Calculated properties

* clean Pt(111) surface, surface Pt atom (bonded to 9 Pt, and to 2 C of the adsorbate; 0.2 Å above the adsorbate-free surface's top heavy atom; one of 2 alike) beside the adsorbed product of the step RuCp2 → Ru(C5H5)* + C5H5*, coverage 0.94 per nm²: r2SCAN ΔSCF on r2SCAN+rVV10 geometries (remark: its lab check passed, but had no case like this; the program warned about the relaxation's electronic state; the product may have lower forms) core-level Pt 4f7/2 binding energy (from the Fermi level, calibrated to one measured line) 71.67 eV, core-level Pt 4f7/2 binding-energy shift (relative to the substrate's own line) 0.60 eV, initial-state part of the Pt 4f7/2 shift (relative to the substrate's own line) 0.28 eV, final-state (screening) part of the Pt 4f7/2 shift (relative to the substrate's own line) 0.32 eV
* pristine RuAl (110) facet, Pt atom (bonded to 3 C, and to 2 Al and 2 Ru of the surface) of intact adsorbed Pt(MeCp)Me3, coverage 1.00 per nm²: RPBE ΔSCF on r2SCAN+rVV10 geometries (remark: its lab check passed, but had no case like this; partly dissociated, with a bond stretched by over 18%; its calibration, in a metal, may not carry over; at best metastable, as a reacted form is lower; less sure for a transition metal in a compound) core-level Pt 4f7/2 binding energy (from the Fermi level, calibrated to one measured line) 72.07 eV